Calculated properties

- OH-terminated α-cristobalite SiO₂(101) with 4.9 single Si-OH groups per nm², gain peak (mostly the O-H stretch of hydrogen-bonded OH bonded to Si; the higher in wavenumber of 2 such) in the infrared difference spectrum (after less before, reacting groups only, field normal to the surface, 20 cm-1 line width) of the step Si-O-H* + HfCl4 → Si-O-HfCl3* + HCl (earlier: SiCl4 binds at O-H and loses Cl as HCl, then H2O replaces the grafted group's Cl with OH, releasing HCl (three times)), lateral cell size 1.6 nm²: r²SCAN+rVV10 (remark: such values missed their lab check in r2SCAN+rVV10; the product may have lower forms) harmonic vibrational wavenumber ν̃ 3568 cm⁻¹